First-principles data

When an O atom (bonded to 4 In; 3.47 Å from the defect) at interstitial H (charge -1; as a hydroxyl; nearest metals Ga at 2.5 Å, Zn at 2.7 Å, In at 2.8 Å, In at 3.1 Å and In at 3.1 Å) in InGaZnO4 in a low-density amorphous state at 4.75 g/cm³ is calculated with DFT (r2SCAN) (remark: not checked against measurements; a learned potential made the glass; metals trap two of the electrons, and in HSE06 such forms are almost never as stable as charge +1; includes a lasting rearrangement of the glass; without the cell's charged background, about 0.2 eV higher per unit of positive charge; with the core hole its sign may differ), the initial-state O 1s binding energy relative to the average for oxygen in the defect-free film is 0.43 eV and the initial-state chemical shift of the O 1s XPS binding energy from the same atom's defect-free value is 0.31 eV.